## V4GaS8 (F-43m), +1.5% biaxial strain in the (001) plane, other dimensions held
r2SCAN meta-GGA results
mean NN distance: 2.278 angstrom
shortest Ga–neighbor distance in the first coordination shell: 2.294 angstrom
distance from gallium to the furthest atom in its first coordination sphere: 2.294 angstrom